First-principles data

## ordered RbCl0.6Br0.4 (space group Immm)
GGA-PBE results
me*: 0.40 m₀

## SnTiPb2O6 (space group Pmm2)
r²SCAN results
me*: 0.65 m₀

## ordered Ge0.125Si0.875C (space group P3m1), under uniaxial strain of -1% in the [0001] direction
rVV10 results
me*: 0.37 m₀

## SnSSe (space group C2/m), under uniaxial strain of +0.5% in the [010] direction
PBE+D3(BJ) results
remark: doubtful
me*: 0.34 m₀

## willemite-II Si3N4, ε = +2.4% along [111], all other strain components zero
GGA-PBE results
remark: doubtful
me*: 0.76 m₀
expt.: Si3N4 (amorphous): electron mass = 0.5 m_e (film, approximate value)

## ordered Sc0.5In0.5N (space group P4/mmm)
GGA-PBEsol results
me*: 0.11 m₀

## ordered AlAs0.5Sb0.5 (space group F-43m)
r2SCAN+D3(BJ) results
me*: 0.14 m₀

## Mg3Cd4HgSe8 (space group Pm), +2% biaxial strain in the (010) plane
revPBE+D3 results
me*: 0.12 m₀